Calculated properties

Formula; Space group; Case; Method; Remark; Result
*AlH₂Cl → *AlHCl + *H on the Al/Rh-terminated RhAl(110) facet; -; -; harmonic transition-state theory on RPBE//rev-vdW-DF2; "a bond is so stretched that an adsorbate may be little more than its pieces; an earlier saddle may be higher"; log10 of the backward rate constant in s⁻¹ (300 °C, per site at unit coverages) 11.8
Pt (platinum); Fm3̄m; unsupported (111) film with a thickness of 2.94 nm, made, 13 atomic layers, 300 K, current along [10-1]; r2SCAN on rescaled PBEsol geometries; not checked against measurements; "ballistic conductance per width (Fermi level shifted by -0.2 eV) 70.2 G₀/nm; ballistic conductance per width (Fermi level shifted by -0.1 eV) 72.4 G₀/nm; ballistic conductance per width (Fermi level shifted by +0.1 eV) 57.8 G₀/nm; ballistic conductance per width (Fermi level shifted by +0.2 eV) 50.2 G₀/nm"
NH₂/NH-terminated amorphous Si₃N₄ (4.3 NH₂/nm², 4.3 NH/nm²); -; "reaction C5H9O2* + H2 → tBuCOOH + H* at a full inhibitor layer of pivalic acid (bound by tBuCOOH + NH2* → C5H9O2* + NH3; 3.4 per nm²), 1.16 nm² cell"; HSE06-D3(BJ)//r2SCAN+rVV10; "r2SCAN+rVV10 missed its lab check on layers' densities and losses; a higher saddle may lie on the way; its edge-sharing tetrahedra may be unusually reactive; one patch of a glass that a learned potential made; the slab has a lower form"; "transition-state energy (relative to the separated reactants) 1.83 eV; largest barrier from a minimum on the path itself 1.81 eV"
rutile-structured TiO₂ with 2 gallium substituted for titanium and 1 missing oxygen atom per 8 formula units; -; lowest arrangement found, (101) film clamped to the lattice of RuO2, space group P1; r2SCAN+rVV10; "not checked against measurements; for one orientation of the dopants"; "strain energy relative to the stress-free cell 13.0 meV per formula unit; mean in-plane stress (positive if tensile) -4.4 GPa; strain imposed on the film's plane through the basal lattice constant (positive if tensile) -2.50 %; strain imposed on the film's plane through lattice constant c (positive if tensile) 4.45 %"
Bi₂Nb₃S₆; P6₃/mcm; r2SCAN structure; PBEsol + Boltzmann transport with a constant relaxation time; the same calculation in r2SCAN missed its lab check on Hall coefficients for a constant mean free path; "ordinary weak-field Hall coefficient at 295 K (negative if electron-like) (field along a) 11.2 ×10⁻¹⁰ m³/C; ordinary weak-field Hall coefficient at 295 K (negative if electron-like) (field along c) 42.4 ×10⁻¹⁰ m³/C; ordinary weak-field Hall coefficient at 295 K (negative if electron-like) (averaged over directions) 21.6 ×10⁻¹⁰ m³/C"
first transition state in the aqueous oxidation of the Si-H bond of Si(OSiH3)3-H (a cluster model of silicon's native oxide) by H2O2 with HCl; -; "3 further explicit waters, etchant at 1 mol/L, its parts already together, multistep oxidation; at this point: Si-O forms and H transfer"; ωB97M-V/SMD//B3LYP-D4; -; "Si-H Wiberg bond order (bond to the leaving group) 0.81; intrinsic atomic orbital charge on the central Si 1.61 e; intrinsic atomic orbital charge on the leaving H -0.21 e; Si-O Wiberg bond order (forming bond) 0.35"
InGaZnO₄ (amorphous, low density, 4.75 g/cm³); -; "In atom (neighbours O at 2.07, 2.08, 2.12, 2.17 and 2.22 Å; nearest metal Ga at 2.84 Å; 5.06 Å from the defect) at an O vacancy (charge +1; the missing O was bonded to 1 In and 2 Ga; nearest metals In at 1.7 Å, Ga at 1.8 Å, Ga at 2.3 Å, Ga at 3.2 Å and Ga at 3.6 Å)"; HSE06 on r2SCAN geometries; "a learned potential made the glass; this form is never the stable one in HSE06"; "net s spin on the atom (in its PAW sphere) 0.010 electrons; net p spin on the atom (in its PAW sphere) 0.006 electrons; net d spin on the atom (in its PAW sphere) 0.001 electrons"
transition state of the gas-phase oxidative addition MoCp2 + NH3 → MoH(NH2)Cp2; -; singlet path; ωB97X-D3(BJ); -; "N-H distance (breaking bond) 1.45 Å; N-H Mayer bond order (breaking bond) 0.38; Mo-N distance (forming bond) 2.24 Å; Mo-N Mayer bond order (forming bond) 0.46; Mo-H distance (forming bond) 1.72 Å; Mo-H Mayer bond order (forming bond) 0.51"
Ru(0001) surface with a monolayer of hydrogen adsorbed at fcc hollow sites; -; "C atom (in C7H20NSi, which has no bond to the surface; bonded to 3 H and Si; C-Si 1.87 Å) of reacted SiMe3(NEt2) (turned into C7H20NSi (with H from the slab, with no bond to the surface)), coverage 0.99 per nm²"; r2SCAN+rVV10; other products may be lower; "bond length C-H 1.09 Å; height above the adsorbate-free surface's top heavy atom 6.3 Å"
exchange reaction HfCl₄(g) + SiH₂I₂(g) → HfCl₃I(g) + SiH₂ClI(g); -; -; CCSD(T)//ωB97X-D3(BJ); not checked against measurements; reaction enthalpy at 298 K 1.1 kJ/mol
unsupported (110) nanosheet comprising 6 cationic layers of t-ZrO₂ (P42/nmc); -; indexed on a 3.6 × 3.6 × 5.2 Å cell, with 1 NH3 taken up on each face per 26 Å² cell; one-shot HSE06 on r2SCAN+rVV10 orbitals and geometries; "not checked against measurements; it may have no barrier to the lower form; only metastable"; "surface energy (mean of both faces, relative to the crystal and free NH3 at 0 K) 1.23 J/m2; energy relative to the bulk monoclinic (P21/c) phase and free NH3 at 0 K 435.1 meV per cation; energy change from the bare film (per NH3 taken up, negative if favorable) -0.916 eV"
Ta-substituted 2H-MoSe₂ (P63/mmc, 3.12% of Mo replaced, N_Ta = 5.0×10²⁰ cm⁻³); -; bulk layered crystal, periodic array of neutral dopants, at the undoped r2SCAN+rVV10 lattice, no spin-orbit coupling; LAK on r2SCAN+rVV10 geometries; the same calculation in HSE06 missed its lab check; computed change in the band gap on doping (between the host-like band edges) -0.030 eV
cubic dysprosium oxide; -; Ga-for-Dy substitution (Ga_Dy), on the 8a site with 6 O neighbours at a mean 2.28 Å, with the pure elements as reservoirs; rev-vdW-DF2 with HSE06 band edges; "the guest's 4f shell is frozen; not checked against measurements"; "formation energy with Fermi level in mid gap 5.02 eV; most stable charge with Fermi level in mid gap 0.00 e"
Zn/Zr co-substituted AlN in the layered hexagonal phase, kept flat, with cation-site fractions of 8.33% and 8.33%, respectively; -; stress-free, one quasi-random Al40Zn4Zr4N48 cell; r2SCAN+rVV10; -; "effective coordination number of N 4.4; mean bond length of N 1.966 Å"
InAl7N8; Cm; interstitial As, an ordered alloy; hybrid DFT (HSE06); the guest may have taken a host atom's site; distance from the As atom to its nearest neighbour, N (charge +5) 1.78 Å
the reaction Cu(CH3N(CH3)CH2CH(CH2)O)* → Cu* + CH3N(CH3)CH2CH(CH2)O* on Al-terminated θ-CuAl2(001); -; -; r2SCAN+rVV10//rev-vdW-DF2; "this method puts whole depositions too far uphill; the surface itself rearranges"; reaction energy (each species adsorbed separately) -0.15 eV
wurtzite GaN with 8.33% Gd on the cation sublattice; -; (0001) film at +1% biaxial strain, one quasi-random Ga44Gd4N48 cell, single domain; DFT (LDA); not checked against measurements; "elastic constant C11 308 GPa; elastic constant C12 125 GPa; elastic constant C13 106 GPa; elastic constant C33 322 GPa; elastic constant C44 87 GPa"
unsupported (111) nanosheet comprising 2 cationic layers of m-Hf₀.₅Zr₀.₅O₂ (P21/c); -; Hf and Zr in alternate planes, with 4 × (O replaced by 2 F) on each face per 49 Å² cell; PBEsol on r2SCAN+rVV10 geometries; "not checked against measurements; it may have no barrier to the lower form; only metastable"; "surface energy (mean of both faces, relative to the crystal and free HF and H2O at 0 K) -0.67 J/m2; energy relative to the bulk monoclinic (P21/c) phase and free HF and H2O at 0 K -509.3 meV per cation; energy change from the bare film (per O replaced by 2 F, taking up HF and giving off H2O, negative if favorable) -1.512 eV; magnitude of the difference between its faces' vacuum levels 0.04 eV"
RuAl (CsCl prototype), Σ5 (310)[001] symmetric tilt GB, Si on Ru site; -; one solute atom per 0.84 nm²; DFT (r2SCAN); not checked against measurements; "Rice-Wang change in the work of separation per solute atom (negative if embrittling) (solute at its most stable site on either fracture surface) -1.49 eV; change in the work of separation per area (solute at its most stable site on either fracture surface) -0.28 J/m²; free-surface segregation energy from a substitutional site in bulk RuAl (negative if bound) (solute at its most stable site on either fracture surface) -3.15 eV"
Zr(NEtMe)4 adsorbed on Si(111), with one CH3 on each top Si atom; -; coverage 0.65 per nm², intact; r2SCAN+rVV10; -; shortest nonbonded distance from adsorbate H to surface H 2.23 Å
5-layer stack of BN in Ab Ca Ac Ba Ab stacking; -; sites lettered from the bottom, anions in capitals; r2SCAN+rVV10; -; "spacing between the facing atomic planes of layers 1 and 2 (from the bottom) 3.275 Å; spacing between the facing atomic planes of layers 2 and 3 (from the bottom) 3.273 Å; spacing between the facing atomic planes of layers 3 and 4 (from the bottom) 3.262 Å; spacing between the facing atomic planes of layers 4 and 5 (from the bottom) 3.285 Å"
bare W(110); -; "reaction [C4H10O3P]H* + HfCp(NMe2)3 → [C4H10O3P]Hf(C5H5)(NMe2)2* + HNMe2 (HfCp(NMe2)3 = (cyclopentadienyl)tris(dimethylamido)hafnium) at a full inhibitor layer of butylphosphonic acid (bound by BuPO3H2 → PC4H10O3* + ½ H2; 5.4 per nm²), less one molecule per cell,, 1.48 nm² cell"; rev-vdW-DF2//r2SCAN+rVV10; "not checked against measurements; a product has no bond to the surface, and might desorb; the reference layer relaxed to a lower form; the separated products may be too high"; reaction energy (from the separated reactants to the separated products) 0.57 eV
ZrSi₂ (zirconium disilicide); Cmcm; -; DFT-PBEsol; not checked against measurements; "Schottky defect formation energy per formula unit (defects far apart) 3.78 eV; antisite pair formation energy (defects far apart) 5.78 eV; Zr Frenkel pair formation energy (defects far apart) 7.52 eV; Si Frenkel pair formation energy (defects far apart) 4.19 eV"
rutile-based superlattice of TiO₂ and GeO₂ layered parallel to the (001) plane; -; 2 and 2 cation planes in turn, stress-free, space group P-421m, the ideal rutile cell's axes a ≤ b, single domain at 0 K and fixed strain; DFT-PBEsol; "the same calculation in r2SCAN+rVV10 missed its lab check; undoped rutile TiO2 comes out much too soft"; "mean static permittivity 255; static permittivity normal to the layers 31.1; static permittivity along a 367; static permittivity along b 367; static permittivity along c 31.1"
CCCHCHCCC(a) → CCHCHCC(a) + C2(a) on the molybdenum (110) surface; -; -; optB88-vdW//rev-vdW-DF2; not checked against measurements; reaction energy (each species adsorbed separately) -0.60 eV
MgO; Fm-3m; Fe on Mg's site, in its lowest form at each charge; DD-r2SCAN; "the supercell may bias an open shell's anisotropy; not checked against measurements"; "slope of the formation energy with tensile biaxial strain in the (001) plane (charge +1, Fermi level at the valence band top) -9 meV/%; slope of the formation energy with tensile strain under uniaxial stress along [110] (charge +1, Fermi level at the valence band top) -4 meV/%"
CuAu-I GaAlAs₂; -; Cu interstitial (Cuᵢ), an ordered alloy; r2SCAN with HSE06 band edges; "a lower state may be missing; less sure for a partly filled d or f shell; may be too deep; only probably shallow"; "transition level above valence band (+1/0) 1.74 eV; transition level below conduction band (+1/0) 0.11 eV"
pristine TiN(100) surface; -; reaction SiH4 → SiH3* + H* (dissociative adsorption), 1.16 nm² cell; r2SCAN+rVV10; its electronic state is in doubt; "Bader charge of the reacting Si atom at the transition state 1.65 e; Bader charge of the reacting H atom at the transition state -0.48 e"
the reaction Sc(Me-amd)3* + H* → Sc(Me-amd)2* + HMe-amd* on Al/Sc-terminated Al3Sc(111); -; HMe-amd: N,N'-dimethylacetamidine, Me-amd: N,N'-dimethylacetamidinate; RPBE//rev-vdW-DF2; this method puts whole depositions too far uphill; reaction energy (each species adsorbed separately) -0.02 eV
Pt5AgSi; P4/mmm; -; DFT (r2SCAN); not checked against measurements; "Fermi surface area summed over both spins 36.6 Å⁻²; mean Fermi velocity 6.19 ×10⁵ m/s; density of states at the Fermi level 0.711 states/(eV atom)"
amorphous SiO₂ surface bearing 4.1 OH per square nanometre; -; etch step (*O)2SiF2 + HF(g) → (*O)SiF3 + *OH (HF breaking the Si-O back bond, with a neighbouring group of the surface as the proton's relay), at a site where one Si atom starts bonded to F at 1.58, F at 1.58, O at 1.59, O at 1.61 Å, 1.45 nm² cell; rev-vdW-DF2//r2SCAN+rVV10; "r2SCAN+rVV10 missed its lab check on barriers; one patch of a glass that a learned potential made; one site of one small amorphous model; the surface is metastable, as it has a lower form"; "activation barrier (from the adsorbed state) 2.31 eV; transition-state energy (relative to the separated reactants) 1.73 eV"
a-Ta₂O₅ slab with 4.7 surface OH per nm²; -; reaction O-H* + MoO2Cl2 → O-MoOCl2(OH)*, 1.27 nm² cell; rev-vdW-DF2//r2SCAN+rVV10; "r2SCAN+rVV10 missed its lab check on barriers; a lower path may exist; a proton moves first, over the path's highest saddle; includes a surface proton's move; one patch of a glass that a learned potential made; other bonds change too; the slab has a lower form"; activation barrier (from the adsorbed state) 0.11 eV